Simulation summary

* Ge4SeS3 (P-1): r²SCAN+D4 κ_ph,a (300 K, r2SCAN BTE) 4.99 W/m-K, b-axis κ_l at T = 300 K obtained by solving the BTE with the r²SCAN functional 4.95 W/m-K, lattice thermal conductivity κ_L in the c direction at 300 K from the phonon BTE with the r2SCAN functional 1.81 W/m-K, four-phonon contribution to the total scattering rate of heat-carrying phonons at 300 K (BTE, r2SCAN) 11.0 %, phonon mean free path at 50% cumulative lattice thermal conductivity at 300 K (BTE, r2SCAN) 30.3 nm, isotopically pure average lattice thermal conductivity at 300 K (r2SCAN, BTE) 4.13 W/m-K
* MgC₂O₄ (#14): r2SCAN κ_ph,a (300 K, r2SCAN BTE) 10.97 W/m-K, b-axis κ_l at T = 300 K obtained by solving the BTE with the r²SCAN functional 4.81 W/m-K, lattice thermal conductivity κ_L in the c direction at 300 K from the phonon BTE with the r2SCAN functional 6.23 W/m-K, phonon mean free path at 50% cumulative lattice thermal conductivity at 300 K (BTE, r2SCAN) 15.4 nm, isotopically pure average lattice thermal conductivity at 300 K (r2SCAN, BTE) 7.09 W/m-K, four-phonon contribution to the total scattering rate of heat-carrying phonons at 300 K (BTE, r2SCAN) 13.9 %
* ordered CuGaTe₁.₅Se₀.₅ (#5): r2SCAN κ_ph,a (300 K, r2SCAN BTE) 9.31 W/m-K, b-axis κ_l at T = 300 K obtained by solving the BTE with the r²SCAN functional 8.70 W/m-K, lattice thermal conductivity κ_L in the c direction at 300 K from the phonon BTE with the r2SCAN functional 8.80 W/m-K, phonon mean free path at 50% cumulative lattice thermal conductivity at 300 K (BTE, r2SCAN) 130.8 nm, isotopically pure average lattice thermal conductivity at 300 K (r2SCAN, BTE) 9.10 W/m-K, four-phonon contribution to the total scattering rate of heat-carrying phonons at 300 K (BTE, r2SCAN) 13.3 %
* ULa₆O₁₂ (#148): r2SCAN κ_ph,a (300 K, r2SCAN BTE) 4.13 W/m-K, b-axis κ_l at T = 300 K obtained by solving the BTE with the r²SCAN functional 4.13 W/m-K, lattice thermal conductivity κ_L in the c direction at 300 K from the phonon BTE with the r2SCAN functional 5.01 W/m-K, phonon mean free path at 50% cumulative lattice thermal conductivity at 300 K (BTE, r2SCAN) 44.4 nm, isotopically pure average lattice thermal conductivity at 300 K (r2SCAN, BTE) 4.42 W/m-K, four-phonon contribution to the total scattering rate of heat-carrying phonons at 300 K (BTE, r2SCAN) 5.4 %
* BiGaTeO6 (P312): r2SCAN κ_ph,a (300 K, r2SCAN BTE) 5.93 W/m-K, b-axis κ_l at T = 300 K obtained by solving the BTE with the r²SCAN functional 5.93 W/m-K, lattice thermal conductivity κ_L in the c direction at 300 K from the phonon BTE with the r2SCAN functional 4.69 W/m-K, phonon mean free path at 50% cumulative lattice thermal conductivity at 300 K (BTE, r2SCAN) 21.9 nm, isotopically pure average lattice thermal conductivity at 300 K (r2SCAN, BTE) 5.54 W/m-K, four-phonon contribution to the total scattering rate of heat-carrying phonons at 300 K (BTE, r2SCAN) 8.3 %
* B₈O (#8): r2SCAN κ_ph,a (300 K, r2SCAN BTE) 131.82 W/m-K, b-axis κ_l at T = 300 K obtained by solving the BTE with the r²SCAN functional 110.53 W/m-K, lattice thermal conductivity κ_L in the c direction at 300 K from the phonon BTE with the r2SCAN functional 96.83 W/m-K, phonon mean free path at 50% cumulative lattice thermal conductivity at 300 K (BTE, r2SCAN) 406.6 nm, isotopically pure average lattice thermal conductivity at 300 K (r2SCAN, BTE) 124.38 W/m-K, four-phonon contribution to the total scattering rate of heat-carrying phonons at 300 K (BTE, r2SCAN) 1.0 %
* Co2Si-type Sr₂Ge: r2SCAN κ_ph,a (300 K, r2SCAN BTE) 1.17 W/m-K, b-axis κ_l at T = 300 K obtained by solving the BTE with the r²SCAN functional 1.24 W/m-K, lattice thermal conductivity κ_L in the c direction at 300 K from the phonon BTE with the r2SCAN functional 1.26 W/m-K, phonon mean free path at 50% cumulative lattice thermal conductivity at 300 K (BTE, r2SCAN) 10.2 nm, isotopically pure average lattice thermal conductivity at 300 K (r2SCAN, BTE) 1.23 W/m-K, four-phonon contribution to the total scattering rate of heat-carrying phonons at 300 K (BTE, r2SCAN) 9.0 %
* ordered Mg₀.₈₇₅Cd₀.₀₆₂₅Zn₀.₀₆₂₅O (#123): r2SCAN κ_ph,a (300 K, r2SCAN BTE) 15.58 W/m-K, b-axis κ_l at T = 300 K obtained by solving the BTE with the r²SCAN functional 15.58 W/m-K, lattice thermal conductivity κ_L in the c direction at 300 K from the phonon BTE with the r2SCAN functional 15.98 W/m-K, phonon mean free path at 50% cumulative lattice thermal conductivity at 300 K (BTE, r2SCAN) 166.1 nm, isotopically pure average lattice thermal conductivity at 300 K (r2SCAN, BTE) 16.20 W/m-K, four-phonon contribution to the total scattering rate of heat-carrying phonons at 300 K (BTE, r2SCAN) 4.5 %
* PtLi₂O₂ (#71): r2SCAN κ_ph,a (300 K, r2SCAN BTE) 26.48 W/m-K, b-axis κ_l at T = 300 K obtained by solving the BTE with the r²SCAN functional 7.26 W/m-K, lattice thermal conductivity κ_L in the c direction at 300 K from the phonon BTE with the r2SCAN functional 9.17 W/m-K, phonon mean free path at 50% cumulative lattice thermal conductivity at 300 K (BTE, r2SCAN) 28.1 nm, isotopically pure average lattice thermal conductivity at 300 K (r2SCAN, BTE) 14.43 W/m-K, four-phonon contribution to the total scattering rate of heat-carrying phonons at 300 K (BTE, r2SCAN) 13.1 %
* Bi₆SeO₁₂ (#148): r2SCAN κ_ph,a (300 K, r2SCAN BTE) 1.37 W/m-K, b-axis κ_l at T = 300 K obtained by solving the BTE with the r²SCAN functional 1.37 W/m-K, lattice thermal conductivity κ_L in the c direction at 300 K from the phonon BTE with the r2SCAN functional 2.31 W/m-K, phonon mean free path at 50% cumulative lattice thermal conductivity at 300 K (BTE, r2SCAN) 12.7 nm, isotopically pure average lattice thermal conductivity at 300 K (r2SCAN, BTE) 1.68 W/m-K, four-phonon contribution to the total scattering rate of heat-carrying phonons at 300 K (BTE, r2SCAN) 12.9 %
* Bi₃Ga₄As (#121): r²SCAN+rVV10 (remark: without scattering by electrons; metallic, and in good metals electrons carry most of the heat; the lattice part leaves out scattering by electrons, so may be too high) κ_ph,a (300 K, r2SCAN BTE) 11.07 W/m-K, b-axis κ_l at T = 300 K obtained by solving the BTE with the r²SCAN functional 11.07 W/m-K, lattice thermal conductivity κ_L in the c direction at 300 K from the phonon BTE with the r2SCAN functional 8.74 W/m-K, isotopically pure average lattice thermal conductivity at 300 K (r2SCAN, BTE) 10.34 W/m-K, max. principal κ_L (300 K, BTE, r2SCAN) 11.07 W/m-K
* In₅LiO₈ (#216): r2SCAN κ_ph,a (300 K, r2SCAN BTE) 11.72 W/m-K, b-axis κ_l at T = 300 K obtained by solving the BTE with the r²SCAN functional 11.72 W/m-K, lattice thermal conductivity κ_L in the c direction at 300 K from the phonon BTE with the r2SCAN functional 11.72 W/m-K, phonon mean free path at 50% cumulative lattice thermal conductivity at 300 K (BTE, r2SCAN) 113.5 nm, isotopically pure average lattice thermal conductivity at 300 K (r2SCAN, BTE) 11.76 W/m-K, four-phonon contribution to the total scattering rate of heat-carrying phonons at 300 K (BTE, r2SCAN) 4.7 %
* Zn3Al2S6 (R3): r2SCAN κ_ph,a (300 K, r2SCAN BTE) 11.55 W/m-K, b-axis κ_l at T = 300 K obtained by solving the BTE with the r²SCAN functional 11.55 W/m-K, lattice thermal conductivity κ_L in the c direction at 300 K from the phonon BTE with the r2SCAN functional 10.70 W/m-K, phonon mean free path at 50% cumulative lattice thermal conductivity at 300 K (BTE, r2SCAN) 232.7 nm, isotopically pure average lattice thermal conductivity at 300 K (r2SCAN, BTE) 11.51 W/m-K, four-phonon contribution to the total scattering rate of heat-carrying phonons at 300 K (BTE, r2SCAN) 8.4 %
* AlCdCuTe₃ (#8): r2SCAN κ_ph,a (300 K, r2SCAN BTE) 4.90 W/m-K, b-axis κ_l at T = 300 K obtained by solving the BTE with the r²SCAN functional 6.25 W/m-K, lattice thermal conductivity κ_L in the c direction at 300 K from the phonon BTE with the r2SCAN functional 5.06 W/m-K, phonon mean free path at 50% cumulative lattice thermal conductivity at 300 K (BTE, r2SCAN) 131.1 nm, isotopically pure average lattice thermal conductivity at 300 K (r2SCAN, BTE) 5.50 W/m-K, four-phonon contribution to the total scattering rate of heat-carrying phonons at 300 K (BTE, r2SCAN) 15.8 %
* CdAs₂ (#98): r²SCAN+rVV10 κ_ph,a (300 K, r2SCAN BTE) 2.72 W/m-K, b-axis κ_l at T = 300 K obtained by solving the BTE with the r²SCAN functional 2.72 W/m-K, lattice thermal conductivity κ_L in the c direction at 300 K from the phonon BTE with the r2SCAN functional 5.51 W/m-K, phonon mean free path at 50% cumulative lattice thermal conductivity at 300 K (BTE, r2SCAN) 62.6 nm, isotopically pure average lattice thermal conductivity at 300 K (r2SCAN, BTE) 3.67 W/m-K, four-phonon contribution to the total scattering rate of heat-carrying phonons at 300 K (BTE, r2SCAN) 11.0 %
* SnCdCu₂Te₃S (#8): r²SCAN+rVV10 κ_ph,a (300 K, r2SCAN BTE) 4.42 W/m-K, b-axis κ_l at T = 300 K obtained by solving the BTE with the r²SCAN functional 4.11 W/m-K, lattice thermal conductivity κ_L in the c direction at 300 K from the phonon BTE with the r2SCAN functional 3.66 W/m-K, phonon mean free path at 50% cumulative lattice thermal conductivity at 300 K (BTE, r2SCAN) 96.2 nm, isotopically pure average lattice thermal conductivity at 300 K (r2SCAN, BTE) 4.00 W/m-K, Γ_4ph/Γ_total of heat-carrying phonons (r2SCAN+vdW, 300 K) 16 %
* SbO(PO4) (C2/c): r2SCAN κ_ph,a (300 K, r2SCAN BTE) 5.82 W/m-K, b-axis κ_l at T = 300 K obtained by solving the BTE with the r²SCAN functional 4.77 W/m-K, lattice thermal conductivity κ_L in the c direction at 300 K from the phonon BTE with the r2SCAN functional 8.41 W/m-K, phonon mean free path at 50% cumulative lattice thermal conductivity at 300 K (BTE, r2SCAN) 28.7 nm, isotopically pure average lattice thermal conductivity at 300 K (r2SCAN, BTE) 6.54 W/m-K, four-phonon contribution to the total scattering rate of heat-carrying phonons at 300 K (BTE, r2SCAN) 27.4 %
* BiInS4 (P2/m): r²SCAN+rVV10 (remark: without scattering by electrons) κ_ph,a (300 K, r2SCAN BTE) 4.51 W/m-K, b-axis κ_l at T = 300 K obtained by solving the BTE with the r²SCAN functional 5.38 W/m-K, lattice thermal conductivity κ_L in the c direction at 300 K from the phonon BTE with the r2SCAN functional 0.94 W/m-K, isotopically pure average lattice thermal conductivity at 300 K (r2SCAN, BTE) 3.61 W/m-K, max. principal κ_L (300 K, BTE, r2SCAN) 5.38 W/m-K
* HfS₂I₂ (#12): r²SCAN+D4 κ_ph,a (300 K, r2SCAN BTE) 3.51 W/m-K, b-axis κ_l at T = 300 K obtained by solving the BTE with the r²SCAN functional 4.21 W/m-K, lattice thermal conductivity κ_L in the c direction at 300 K from the phonon BTE with the r2SCAN functional 0.93 W/m-K, four-phonon contribution to the total scattering rate of heat-carrying phonons at 300 K (BTE, r2SCAN) 7.3 %, phonon mean free path at 50% cumulative lattice thermal conductivity at 300 K (BTE, r2SCAN) 45.7 nm, isotopically pure average lattice thermal conductivity at 300 K (r2SCAN, BTE) 2.75 W/m-K
* zinc blende ZnSe (#216): r2SCAN κ_ph,a (300 K, r2SCAN BTE) 19.70 W/m-K, b-axis κ_l at T = 300 K obtained by solving the BTE with the r²SCAN functional 19.70 W/m-K, lattice thermal conductivity κ_L in the c direction at 300 K from the phonon BTE with the r2SCAN functional 19.70 W/m-K, phonon mean free path at 50% cumulative lattice thermal conductivity at 300 K (BTE, r2SCAN) 115.8 nm, isotopically pure average lattice thermal conductivity at 300 K (r2SCAN, BTE) 20.92 W/m-K, four-phonon contribution to the total scattering rate of heat-carrying phonons at 300 K (BTE, r2SCAN) 16.0 % [lab value: thermal conductivity = 0.19 W/(cm K), or 19 W/(m K) (298 K), thermal conductivity = 18 W/(m K) (cubic, single crystal)]
* stannite CdCu₂SiTe₄: r²SCAN+rVV10 κ_ph,a (300 K, r2SCAN BTE) 5.37 W/m-K, b-axis κ_l at T = 300 K obtained by solving the BTE with the r²SCAN functional 5.37 W/m-K, lattice thermal conductivity κ_L in the c direction at 300 K from the phonon BTE with the r2SCAN functional 4.18 W/m-K, phonon mean free path at 50% cumulative lattice thermal conductivity at 300 K (BTE, r2SCAN) 111.8 nm, isotopically pure average lattice thermal conductivity at 300 K (r2SCAN, BTE) 5.04 W/m-K, four-phonon contribution to the total scattering rate of heat-carrying phonons at 300 K (BTE, r2SCAN) 18.0 %
* Cd2Ge2AsP3 (C2): r²SCAN+rVV10 κ_ph,a (300 K, r2SCAN BTE) 10.19 W/m-K, b-axis κ_l at T = 300 K obtained by solving the BTE with the r²SCAN functional 9.58 W/m-K, lattice thermal conductivity κ_L in the c direction at 300 K from the phonon BTE with the r2SCAN functional 10.85 W/m-K, phonon mean free path at 50% cumulative lattice thermal conductivity at 300 K (BTE, r2SCAN) 287.5 nm, isotopically pure average lattice thermal conductivity at 300 K (r2SCAN, BTE) 10.47 W/m-K, four-phonon contribution to the total scattering rate of heat-carrying phonons at 300 K (BTE, r2SCAN) 12.2 %
* GaInCuAgTe₄ (#82): r²SCAN+rVV10 κ_ph,a (300 K, r2SCAN BTE) 3.59 W/m-K, b-axis κ_l at T = 300 K obtained by solving the BTE with the r²SCAN functional 3.59 W/m-K, lattice thermal conductivity κ_L in the c direction at 300 K from the phonon BTE with the r2SCAN functional 3.34 W/m-K, phonon mean free path at 50% cumulative lattice thermal conductivity at 300 K (BTE, r2SCAN) 123.1 nm, isotopically pure average lattice thermal conductivity at 300 K (r2SCAN, BTE) 3.53 W/m-K, Γ_4ph/Γ_total of heat-carrying phonons (r2SCAN+vdW, 300 K) 21.5 %
* wurtzite GaN (P63mc): r2SCAN κ_ph,a (300 K, r2SCAN BTE) 229.96 W/m-K, b-axis κ_l at T = 300 K obtained by solving the BTE with the r²SCAN functional 229.96 W/m-K, lattice thermal conductivity κ_L in the c direction at 300 K from the phonon BTE with the r2SCAN functional 231.70 W/m-K, phonon mean free path at 50% cumulative lattice thermal conductivity at 300 K (BTE, r2SCAN) 357.5 nm, isotopically pure average lattice thermal conductivity at 300 K (r2SCAN, BTE) 314.72 W/m-K, four-phonon contribution to the total scattering rate of heat-carrying phonons at 300 K (BTE, r2SCAN) 6.0 % [lab value: thermal conductivity = 2 W/(cm K) (single crystal, 1e+18 carriers per cm³, in the basal plane, 298 K, n-type, laser flash), thermal conductivity = 225 W/(m K) (wurtzite, along c, low defect density, natural isotopes)]
* BaVTeO6 (P-31c): r2SCAN (remark: without scattering by spins) κ_ph,a (300 K, r2SCAN BTE) 4.50 W/m-K, b-axis κ_l at T = 300 K obtained by solving the BTE with the r²SCAN functional 4.50 W/m-K, lattice thermal conductivity κ_L in the c direction at 300 K from the phonon BTE with the r2SCAN functional 2.61 W/m-K, isotopically pure average lattice thermal conductivity at 300 K (r2SCAN, BTE) 3.89 W/m-K, max. principal κ_L (300 K, BTE, r2SCAN) 4.50 W/m-K
* Li2SiSe3 (Cc): r²SCAN+rVV10 κ_ph,a (300 K, r2SCAN BTE) 3.52 W/m-K, b-axis κ_l at T = 300 K obtained by solving the BTE with the r²SCAN functional 3.52 W/m-K, lattice thermal conductivity κ_L in the c direction at 300 K from the phonon BTE with the r2SCAN functional 4.45 W/m-K, phonon mean free path at 50% cumulative lattice thermal conductivity at 300 K (BTE, r2SCAN) 81.4 nm, isotopically pure average lattice thermal conductivity at 300 K (r2SCAN, BTE) 3.87 W/m-K, four-phonon contribution to the total scattering rate of heat-carrying phonons at 300 K (BTE, r2SCAN) 13.6 %
* chalcopyrite SnBeP₂: r²SCAN+rVV10 κ_ph,a (300 K, r2SCAN BTE) 36.59 W/m-K, b-axis κ_l at T = 300 K obtained by solving the BTE with the r²SCAN functional 36.59 W/m-K, lattice thermal conductivity κ_L in the c direction at 300 K from the phonon BTE with the r2SCAN functional 32.68 W/m-K, phonon mean free path at 50% cumulative lattice thermal conductivity at 300 K (BTE, r2SCAN) 415.6 nm, isotopically pure average lattice thermal conductivity at 300 K (r2SCAN, BTE) 41.66 W/m-K, four-phonon contribution to the total scattering rate of heat-carrying phonons at 300 K (BTE, r2SCAN) 6.5 %
* AlMg₂AgTe₄ (#121): r2SCAN κ_ph,a (300 K, r2SCAN BTE) 2.93 W/m-K, b-axis κ_l at T = 300 K obtained by solving the BTE with the r²SCAN functional 2.93 W/m-K, lattice thermal conductivity κ_L in the c direction at 300 K from the phonon BTE with the r2SCAN functional 2.97 W/m-K, phonon mean free path at 50% cumulative lattice thermal conductivity at 300 K (BTE, r2SCAN) 109.6 nm, isotopically pure average lattice thermal conductivity at 300 K (r2SCAN, BTE) 2.97 W/m-K, four-phonon contribution to the total scattering rate of heat-carrying phonons at 300 K (BTE, r2SCAN) 21.7 %
* MgTeO4 (P2/c): r²SCAN+rVV10 κ_ph,a (300 K, r2SCAN BTE) 12.74 W/m-K, b-axis κ_l at T = 300 K obtained by solving the BTE with the r²SCAN functional 11.48 W/m-K, lattice thermal conductivity κ_L in the c direction at 300 K from the phonon BTE with the r2SCAN functional 17.42 W/m-K, phonon mean free path at 50% cumulative lattice thermal conductivity at 300 K (BTE, r2SCAN) 62.4 nm, isotopically pure average lattice thermal conductivity at 300 K (r2SCAN, BTE) 14.31 W/m-K, four-phonon contribution to the total scattering rate of heat-carrying phonons at 300 K (BTE, r2SCAN) 2.6 %
* ordered Mg₀.₅Hg₀.₂₅Zn₀.₂₅Se (#121): r²SCAN+rVV10 κ_ph,a (300 K, r2SCAN BTE) 2.50 W/m-K, b-axis κ_l at T = 300 K obtained by solving the BTE with the r²SCAN functional 2.50 W/m-K, lattice thermal conductivity κ_L in the c direction at 300 K from the phonon BTE with the r2SCAN functional 2.05 W/m-K, phonon mean free path at 50% cumulative lattice thermal conductivity at 300 K (BTE, r2SCAN) 30.3 nm, isotopically pure average lattice thermal conductivity at 300 K (r2SCAN, BTE) 2.40 W/m-K, four-phonon contribution to the total scattering rate of heat-carrying phonons at 300 K (BTE, r2SCAN) 26.0 %
* NdZnAsO (P4/nmm): r2SCAN κ_ph,a (300 K, r2SCAN BTE) 7.79 W/m-K, b-axis κ_l at T = 300 K obtained by solving the BTE with the r²SCAN functional 7.79 W/m-K, lattice thermal conductivity κ_L in the c direction at 300 K from the phonon BTE with the r2SCAN functional 2.96 W/m-K, phonon mean free path at 50% cumulative lattice thermal conductivity at 300 K (BTE, r2SCAN) 18.6 nm, isotopically pure average lattice thermal conductivity at 300 K (r2SCAN, BTE) 6.26 W/m-K, four-phonon contribution to the total scattering rate of heat-carrying phonons at 300 K (BTE, r2SCAN) 8.0 %
* AlZnAsTe (#160): r²SCAN+rVV10 κ_ph,a (300 K, r2SCAN BTE) 25.59 W/m-K, b-axis κ_l at T = 300 K obtained by solving the BTE with the r²SCAN functional 25.59 W/m-K, lattice thermal conductivity κ_L in the c direction at 300 K from the phonon BTE with the r2SCAN functional 19.67 W/m-K, phonon mean free path at 50% cumulative lattice thermal conductivity at 300 K (BTE, r2SCAN) 122.3 nm, isotopically pure average lattice thermal conductivity at 300 K (r2SCAN, BTE) 24.54 W/m-K, four-phonon contribution to the total scattering rate of heat-carrying phonons at 300 K (BTE, r2SCAN) 13.9 %